DFT results

When Na6BiSbO8 in P2 (-1.5% biaxial strain in the (100) plane) is calculated with GGA-PBEsol, the E<sub>strain</sub> is 2.800 meV/atom and the average of the two in-plane principal stresses (tension taken as positive) is -2.164 GPa. We ran PET-OMAD-S (machine-learned potential) on HfZrO4 in Pc (-1.5% biaxial strain in the (100) plane) and found that its E<sub>strain</sub> is 5.985 meV/atom and its average of the two in-plane principal stresses (tension taken as positive) is -5.489 GPa. We ran LDA on Zn<sub>3</sub>Hg<sub>2</sub>SeTe<sub>4</sub> in Imm2, no. 44 (-3% biaxial strain in the (001) plane) (remark: doubtful) and found that its E<sub>strain</sub> is 10.46 meV/atom. We ran GFN1-xTB (tight binding) on a 2D form of PtSe<sub>2</sub> (+1.5% biaxial strain in its plane) and found that its E<sub>strain</sub> is 4.006 meV/atom and its mean in-plane 2D stress (positive = tensile) is 1.031 N/m. When Pt<sub>2</sub>Rh<sub>2</sub>LaSm in Imm2, no. 44 (+3% biaxial strain in the (001) plane, other dimensions held) is calculated with MACE-MPA-0 (machine-learned potential), the E<sub>strain</sub> is 30.59 meV/atom and the average of the two in-plane principal stresses (tension taken as positive) is 7.797 GPa. We ran GGA-PBEsol on TiO<sub>2</sub> in P3<sub>2</sub>21, no. 154 (+1.6% biaxial strain in the (0001) plane) (remark: doubtful: it includes the strain energy of another functional's geometry) and found that its E<sub>strain</sub> is 4.118 meV/atom. When GdYO2 in R3m (-2% biaxial strain in the (0001) plane) is calculated with MACE-MPA-0 (machine-learned potential), the E<sub>strain</sub> is 8.759 meV/atom and the average of the two in-plane principal stresses (tension taken as positive) is -3.701 GPa. We ran LDA on Zn<sub>3</sub>S<sub>2</sub>Te in P3m1, no. 156 (-2% biaxial strain in the (0001) plane) and found that its E<sub>strain</sub> is 8.252 meV/atom and its average of the two in-plane principal stresses (tension taken as positive) is -3.026 GPa. We ran rVV10 on GeBi2Sb2Se7 in P3m1 (+1% biaxial strain in the (0001) plane) and found that its E<sub>strain</sub> is 1.433 meV/atom and its average of the two in-plane principal stresses (tension taken as positive) is 0.809 GPa. We ran MACE-MPA-0 (machine-learned potential) on Al<sub>2</sub>GaMn<sub>2</sub>Ge in P4mm, no. 99 (+1.6% biaxial strain in the (001) plane, other dimensions held) and found that its E<sub>strain</sub> is 4.347 meV/atom and its average of the two in-plane principal stresses (tension taken as positive) is 2.792 GPa. We ran PBEsol+D3 on ordered Mg<sub>0.5</sub>Zn<sub>0.5</sub>O in P3m1, no. 156 (-0.75% biaxial strain in the (11-20) plane) and found that its E<sub>strain</sub> is 0.471 meV/atom and its average of the two in-plane principal stresses (tension taken as positive) is -1.006 GPa. When Li2HOI in Pnma (+3.6% shear strain between [100] and [010]) is calculated with GGA-PBE, the E<sub>strain</sub> is 0.454 meV/atom and the σ<sub>shear</sub> is 0.202 GPa. When Pb<sub>2</sub>Au<sub>4</sub>P<sub>3</sub>Sb in Cm, no. 8 (-2% uniaxial strain along [100]) is calculated with PET-MAD-S 1.6 (machine-learned potential), the E<sub>strain</sub> is 3.206 meV/atom and the uniaxial normal stress (compression negative) is -2.221 GPa. We ran PET-OMat-S (machine-learned potential) on Rb2MnSe2 in Ibam (+1.8% shear strain between [010] and [100]) and found that its E<sub>strain</sub> is 0.274 meV/atom and its σ<sub>shear</sub> is 0.138 GPa. We ran LDA on GeSi7 in P-43m (-2.25% biaxial strain in the (001) plane, other dimensions held) and found that its E<sub>strain</sub> is 14.22 meV/atom and its average of the two in-plane principal stresses (tension taken as positive) is -5.349 GPa. When alpha-B in R-3m (+3% uniaxial strain along [1-100], other dimensions held) is calculated with PET-MAD-S 1.6 (machine-learned potential), the E<sub>strain</sub> is 8.167 meV/atom and the uniaxial normal stress (compression negative) is 11.69 GPa. When NiMnCs<sub>2</sub>I<sub>6</sub> in P-3m1, no. 164 (-2.4% uniaxial strain along [1-100]) is calculated with PET-OMat-S (machine-learned potential), the E<sub>strain</sub> is 0.844 meV/atom and the uniaxial normal stress (compression negative) is -0.334 GPa. When Sn<sub>4</sub>AuPdSb<sub>4</sub> in C222, no. 21 (+2.4% uniaxial strain along [010]) is calculated with MACE-MPA-0 (machine-learned potential), the E<sub>strain</sub> is 2.151 meV/atom and the uniaxial normal stress (compression negative) is 1.094 GPa. When Y2Al2GeSi in C2/m (+3% biaxial strain in the (100) plane) is calculated with PET-OMAD-S (machine-learned potential), the E<sub>strain</sub> is 21.85 meV/atom and the average of the two in-plane principal stresses (tension taken as positive) is 5.511 GPa. We ran PET-OMat-S (machine-learned potential) on Fe2Co2Pd in I4mm (+2.25% biaxial strain in the (100) plane) and found that its E<sub>strain</sub> is 7.730 meV/atom and its average of the two in-plane principal stresses (tension taken as positive) is 4.545 GPa. We ran rigid-ion Morse (force field) on Sn<sub>3</sub>TiMg<sub>2</sub>O<sub>10</sub> in Cm, no. 8 (+1.5% biaxial strain in the (001) plane) and found that its E<sub>strain</sub> is 5.727 meV/atom and its average of the two in-plane principal stresses (tension taken as positive) is 4.713 GPa. When a 2D form of SnMg<sub>2</sub>Br<sub>6</sub> (+1.6% biaxial strain in its plane) is calculated with PET-OMat-S (machine-learned potential), the E<sub>strain</sub> is 2.482 meV/atom and the mean in-plane 2D stress (positive = tensile) is 0.506 N/m. When ScLiS<sub>2</sub> in R-3m, no. 166 (-1% biaxial strain in the (0001) plane) is calculated with PET-OMAD-S+D3(BJ) (machine-learned potential), the E<sub>strain</sub> is 1.574 meV/atom and the average of the two in-plane principal stresses (tension taken as positive) is -1.560 GPa. When KRbAu2O4 in Amm2 (-2% biaxial strain in the (001) plane) is calculated with PBE+D3 (remark: doubtful: it relaxed to a cell whose proportions differ from the given one's by over 8%), the E<sub>strain</sub> is 4.871 meV/atom and the average of the two in-plane principal stresses (tension taken as positive) is -1.993 GPa. When WNbTa<sub>2</sub>C<sub>4</sub> in R3m, no. 160 (+3% shear strain between [1-100] and [11-20]) is calculated with PET-MAD-S 1.6 (machine-learned potential), the E<sub>strain</sub> is 4.295 meV/atom and the σ<sub>shear</sub> is 4.318 GPa. We ran SevenNet-0+D3(BJ) (machine-learned potential) on AsF<sub>5</sub> in I4/m, no. 87 (+1.6% biaxial strain in the (001) plane) and found that its E<sub>strain</sub> is 0.374 meV/atom and its average of the two in-plane principal stresses (tension taken as positive) is 0.220 GPa. When Ruddlesden-Popper CoLa<sub>2</sub>O<sub>4</sub> in I4/mmm, no. 139 (+1% biaxial strain in the (110) plane) is calculated with MACE-MPA-0 (machine-learned potential), the E<sub>strain</sub> is 1.777 meV/atom and the average of the two in-plane principal stresses (tension taken as positive) is 2.046 GPa. When Ni<sub>3</sub>PtSiGe<sub>3</sub> in Pm, no. 6 (-3% biaxial strain in the (001) plane, other dimensions held) is calculated with GGA-PBEsol (remark: doubtful), the E<sub>strain</sub> is 34.11 meV/atom. We ran MS2 on a 2D form of PtSSe (+1.6% biaxial strain in its plane) and found that its E<sub>strain</sub> is 6.006 meV/atom and its mean in-plane 2D stress (positive = tensile) is 1.644 N/m. We ran PET-MAD-S 1.6 (machine-learned potential) on a 2D form of MoTe<sub>2</sub> (-1% uniaxial strain in its plane, at right angles to a shortest lattice vector) and found that its E<sub>strain</sub> is 0.956 meV/atom and its uniaxial stress as force per unit width (positive for tension) is -0.769 N/m. We ran PET-MAD-S 1.6 (machine-learned potential) on Co2InSb in P21 (-0.75% uniaxial strain along [001]) and found that its E<sub>strain</sub> is 0.293 meV/atom and its uniaxial normal stress (compression negative) is -0.814 GPa. We ran r²SCAN on ordered Sn<sub>0.125</sub>Si<sub>0.375</sub>Ge<sub>0.5</sub> in Cm, no. 8 (+0.8% biaxial strain in the (001) plane) and found that its E<sub>strain</sub> is 1.634 meV/atom and its average of the two in-plane principal stresses (tension taken as positive) is 1.408 GPa.